{"formula": "La₂Pt₃InSi₄", "sg": "P4̄m2", "xc": "DFT (r2SCAN)", "mean Bader atomic volume of lanthanum [Å^3]": 20.7, "mean Bader atomic volume of platinum [Å^3]": 24.3, "mean Bader atomic volume of indium [Å^3]": 18.4, "mean Bader atomic volume of silicon [Å^3]": 14.5}
{"formula": "TiCoGa", "sg": "R3m", "xc": "DFT (r2SCAN)", "Drude plasma frequency [eV]": 1.90, "RMS Fermi velocity [×10⁵ m/s]": 2.33, "ρλ [×10⁻¹⁶ Ω m²]": 34.2, "lowest plasma frequency ωp [eV]": 1.29, "plasma frequency along the direction where it is highest [eV]": 2.14, "product of bulk resistivity and mean free path (ρ0λ) along the optimal axis [×10⁻¹⁶ Ω m²]": 29.1}
{"formula": "Sr₂Mg₂Pt", "sg": "C2/c", "xc": "DFT (r2SCAN)", "EFG tensor eigenvalue Vzz for Sr [×10²¹ V/m²]": 3.02, "asymmetry parameter of the electric field gradient at Sr": 0.68, "unsigned quadrupole coupling constant (QCC) of Sr [MHz]": 22.3, "highest-frequency Sr NQR line [MHz]": 3.57, "EFG tensor eigenvalue Vzz for Mg [×10²¹ V/m²]": 1.67, "asymmetry parameter of the electric field gradient at Mg": 0.53}
{"formula": "Zn₄GaAl", "sg": "F4̄3m", "xc": "DFT (r2SCAN)", "absorption cross section per particle volume (C_abs/V) for a small sphere immersed in water, 400 to 700 nm [μm²/μm³]": 2.5, "absorption cross section per particle volume (C_abs/V) for a small sphere immersed in water, 700 to 1350 nm [μm²/μm³]": 0.62}
{"formula": "TiVMn", "sg": "Imma", "xc": "DFT (r2SCAN)", "partial DOS of Ti 3d states at EF per eV and Ti atom": 0.40, "partial DOS of V 3d states at EF per eV and V atom": 0.42, "partial DOS of Mn 3d states at EF per eV and Mn atom": 0.22}
{"formula": "orthorhombic erbium manganite", "xc": "hybrid DFT (HSE06)", "remark": "4f levels left out", "theoretical Eg [eV]": 1.94, "expt.": "ErMnO3 (hexagonal, P63cm): band gap = 1.6 eV (approximate value)"}
{"formula": "Rb₄NpI₇", "sg": "C2/m", "xc": "r²SCAN+U", "volume per atom [Å³ per atom]": 56.6}
{"formula": "Sr₂ZnGa", "sg": "P4/mmm", "xc": "DFT (r2SCAN)", "intensity reflection coefficient at 450 nm [%]": 65, "intensity reflection coefficient at 550 nm [%]": 61, "intensity reflection coefficient at 633 nm [%]": 60, "intensity reflection coefficient at 650 nm [%]": 60}
{"formula": "Cs2MnO4", "sg": "Pnma", "xc": "r²SCAN+U", "mean Bader atomic volume of cesium [Å^3]": 34.4, "mean Bader atomic volume of manganese [Å^3]": 7.3, "mean Bader atomic volume of oxygen [Å^3]": 17.9}
{"formula": "Pb₂U₃Se₈", "sg": "C2/m", "xc": "r²SCAN+rVV10", "total spin moment (SOC included) [μB per formula unit]": 5.68}
{"formula": "Na₃PmEr₂S₆", "sg": "C2/m", "xc": "DFT (r2SCAN)", "volume per atom [Å³ per atom]": 22.8}
{"formula": "TlMnGaSe₃", "sg": "P2₁/m", "xc": "r²SCAN+rVV10", "normalized first moment of the occupied Ga 4s projected density of states about the VBM [eV]": -8.14, "4p orbital population per Ga atom (occupied states)": 1.7, "4p orbital population per Se atom (occupied states)": 4.6, "normalized first moment of the occupied Se 4p projected density of states about the VBM [eV]": -3.35}
{"formula": "LaMg₆Ge₂", "sg": "P4/mmm", "xc": "DFT (r2SCAN)", "g(EF) [per eV per atom]": 0.28}
{"formula": "MgZn2Rh3O8", "sg": "R-3m", "xc": "DFT (r2SCAN)", "remark": "metallic, and in good metals electrons carry most of the heat", "bulk modulus divided by modulus of rigidity": 2.80, "longitudinal elastic wave velocity (vl) [km s⁻¹]": 6.51, "transverse elastic wave velocity vt [km s⁻¹]": 3.20, "average sound velocity [km s⁻¹]": 3.60, "θD [K]": 484, "minimum phonon thermal conductivity [W m⁻¹ K⁻¹]": 1.5}
{"formula": "SrPtO₃", "sg": "Cmcm", "xc": "r²SCAN shifted to the HSE06 gap", "n∞": 2.41, "electronic dielectric constant": 5.79, "refractive index at 589 nm": 2.53, "Δn(λ → ∞)": 0.272, "birefringence (λ = 589 nm)": 0.358, "νd": 13}
{"formula": "K3Tl3AgBr8", "sg": "C2/m", "xc": "r²SCAN+rVV10", "ΔE_hull [meV atom⁻¹]": 80, "E_coh [eV per atom]": 2.84, "crystal density [g/cm³]": 4.46, "E_form (SOC) [eV per atom]": -1.143}